transition-state theory on r2SCAN+rVV10 gives the reaction O-[C3H9Si]* + Mo(NtBu)2(NMe2)2 → O-Mo(NtBu)2(NMe2)* + [C3H9Si]NMe2 (Mo(NtBu)2(NMe2)2 = bis(tert-butylimido)bis(dimethylamido)molybdenum) at a full inhibitor layer of (dimethylamino)trimethylsilane (bound by SiMe3(NMe2) + H* → SiC3H9* + C2H7N; 2.8 per nm²), less one molecule per cell, on amorphous SiO2 surface bearing 4.1 OH groups per nm² (10 Pa gas pressure, 1.45 nm² cell) (remark: not checked against measurements; an unconfirmed saddle; one patch of a glass that a learned potential made; the slab has a lower form; with estimated vibrations) a log10 of the net rate per site in s⁻¹ at 150 °C, for this reaction in the absence of competing ones of -22.0, a log10 of the net rate per site in s⁻¹ at 250 °C, for this reaction in the absence of competing ones of -18.7 and a log10 of the net rate per site in s⁻¹ at 350 °C, for this reaction in the absence of competing ones of -16.4.